SbNS (space group No. 14)
functional: HLE17
direction-averaged hole mass mh (harmonic mean): 0.927 mₑ

Rb2YScSe3S (space group No. 6)
functional: GGA-PBEsol
direction-averaged hole mass mh (harmonic mean): 0.420 mₑ
G_VRH: 26.24 GPa
polycrystalline Young's modulus (Hill): 65.32 GPa
ω_max(Γ) of the simulation cell: 262.1 cm^-1
Rb2YScSe4–Rb2YScS4 mixing energy (P2/m endmembers as reference): 1.181 meV/atom
Voigt-Reuss-Hill Poisson ratio ν_VRH: 0.245